Calculated properties

formula; case; theory; remark; result
formation of [Pb(C2H2N3)(H2O)4]⁺(aq) from [Pb(C2H3N3)(H2O)5]²⁺(aq) with release of H⁺ and H2O into solution; ligand, in any protonation state: 1,2,4-triazole; r2SCAN-D4/SMD//B3LYP-D4 with 12 explicit outer waters; "the same calculation in ωB97M-V/SMD missed its lab check; the method's mean absolute error on like measurements is 2.6 log units"; acid dissociation constant (pKa) at 25 °C 6.5
NH2/H-terminated AlN(10-10) (one NH2 on each surface Al, one H on each surface N); band of the antisymmetric N-H stretch of weakly hydrogen-bonded NH2 bonded to Al (6 modes per cell), cell area 0.9 nm²; rev-vdW-DF2; -; bond length averaged over the stretching bonds 1.023 angstrom
H_i defect in amorphous Ga-Zn oxide, cation ratio Ga:Zn = 1:2; averaged over sites, Fermi level at E_C, chemical potential from ½H2; DD-PBE0; "a learned potential made the glass; not checked against measurements"; "ΔE_f (charge +1) 0.16 eV; formation energy E_form at net charge -1, using only hydride-type structures at net charge -1 0.04 eV"
B-doped silica glass with B/Si = 4/15 (simulated as Si30B8O72); reaction Si-O + HF → Si-F + H-O of one molecule with one Si-O bond, one typical bond, r = 1.63 Å, θ(Si–O–Si) = 126°, nearest neighbors of attacked Si: 4 O, of leaving O: 2 Si; r2SCAN on r2SCAN+rVV10 geometries; "not checked against measurements; the glass is a bond-switching model"; initial-state energy (molecule next to the bond) referenced to the free gas and the bare glass -0.25 eV
gaseous Mg(vinyl)Cl; name: chloro(vinyl)magnesium; r2SCAN-D4//ωB97X-D3(BJ); not checked against measurements; "VIE 9.55 eV; IE_ad 8.76 eV; EA_adiab 0.76 eV; vertical detachment energy of the anion 1.39 eV"
CH3CHCH3 adsorbate on a Mo/Si-terminated (110) slab of tetragonal MoSi2; -; RPBE//rev-vdW-DF2; the same calculation in rev-vdW-DF2 missed its lab check; E_form using CH4 gas and H2 gas as references 2.60 eV
Ga2O3 in the amorphous state; "hydroxyl's H at interstitial H (charge -1; with two electrons trapped on metals)"; LAK on r2SCAN geometries; "such values missed their lab check, which had only other elements; a learned potential made the glass; most sites include a lasting rearrangement of the glass; most sites are probably less stable than at charge +1"; "²H quadrupole coupling e²qQ/h (C_Q), average magnitude over 16 sites 0.232 MHz; ²H nuclear quadrupole coupling constant C_Q (absolute value, minimum over 16 sites) 0.112 MHz; maximum magnitude of the ²H quadrupolar coupling constant C_Q over 16 sites 0.308 MHz; SD (1σ) of abs(C_Q) for ²H over 16 sites 0.054 MHz"
the reaction (CH3)3CNH2* + O* → CH3C(CH2)(CH3)NH2* + OH* on Mo(110); -; rev-vdW-DF2; not checked against measurements; reaction energy with each species adsorbed separately 0.55 eV